Simulation summary

| Compound | Symmetry | Case | Method | Remark | Result |
|---|---|---|---|---|---|
| Ge3As2Se6 | R-3m, #166 | (01-111) surface plane, Se termination above Ge3As2Se4, from the bulk band edges | r²SCAN+rVV10 | - | conduction band minimum below the vacuum level 4.2 eV |
| AuSb2F12 | P-1 | (101) surface, ending in 2 F over F | r²SCAN+rVV10 | - | atom-projected moment m of the Au atoms closest to the surface 0.61 μ_B |
| BiSb3Te6 | Cm, #8 | H at an interstitial site | DD-RSH-CAM | further charges may be stable | ε(+1/-1) − Ev 0.27 eV; Ec − ε(+1/-1) 0.10 eV |
| KTcBr5 | P-1 | - | r²SCAN+rVV10 | - | energy above the convex hull 54 meV atom⁻¹; cohesive energy 3.11 eV/atom; mass per unit volume 4.27 g cm⁻³ |
| rubidium tetrabromoaurate (RbAuBr4) | P2_1/c, #14 | Rb-site K, assuming phase equilibrium with the bulk decomposition products | r²SCAN+rVV10 with HSE06 band edges | - | E_f(q = 0, EF = E_VBM) 0.02 eV |
| cadmium tin phosphide chalcopyrite | - | P-on-Cd antisite defect | r²SCAN+rVV10 with HSE06 band edges | - | unpaired-spin count for q = +3 0.00; unpaired-spin count for q = +2 1; unpaired-spin count for q = +1 0.00; unpaired-spin count for q = 0 1; unpaired-spin count for q = -1 0.00 |
| CsTl | Fddd, #70 | (010) surface plane, CsTl termination above Cs4Tl4, from the bulk band edges | HSE | - | conduction band minimum below the vacuum level 1.6 eV |
| hafnon (hafnium silicate) | - | vacancy–vacancy complex (Vac_O–Vac_Si) | PBE0 | v_O–v_Si(+2) can rearrange into a lower defect; the host may rearrange around v_O–v_Si(+2); the host may rearrange around v_O–v_Si(+1); v_O–v_Si can rearrange into a lower defect | ε(+2/+1) − Ev 1.82 eV |
| tetragonal tin monoxide | - | F–vacancy complex (F_O–Vac_Sn) | r²SCAN | - | binding energy Eb (positive means attraction) for F_O⁺¹ + Vac_Sn⁻² → (F_O–Vac_Sn)⁻¹ 0.87 eV |
| YP3O9 | P21/m | (10-1) surface, ending in 2 O over 2 O, from the bulk band edges | HSE | - | conduction band minimum below the vacuum level 1.8 eV |
| Cd4OS3 | Pmn2_1, #31 | (100) surface plane, Cd2OS termination above Cd, from the bulk band edges | HSE | - | VBM depth below vacuum 6.3 eV |
| SrPt3Al2 | P6/mmm, #191 | (10-10) surface plane, a half layer of SrPt termination above Al | r²SCAN | - | surface energy σ 1.5 J/m2 |
| anorthite (CAS2) | P-1, #2 | Si-on-Al antisite defect, 2i position, fractional coordinates 0.38, 0.43, 0.81 | r²SCAN with HSE06 band edges | - | unpaired-spin count for q = +1 0.00; unpaired-spin count for q = 0 1; unpaired-spin count for q = -1 0.00 |
| half-Heusler DyPtSb | - | (311) surface plane, a half layer of Pt termination above Sb | r²SCAN | - | E_vac − EF 4.4 eV |
| ordered In0.5Ga0.5As | I-42d, #122 | Ga_In + In_Ga antisite pair, charge: 0 | r²SCAN+rVV10 | - | swap energy ΔE_swap for two nearby atoms 0.15 eV |
| CsDyMo2O8 | P2/c, #13 | (10-1) surface plane, a half layer of O termination above O, from the bulk band edges | r²SCAN | 4f levels left out | conduction band minimum below the vacuum level 3.8 eV |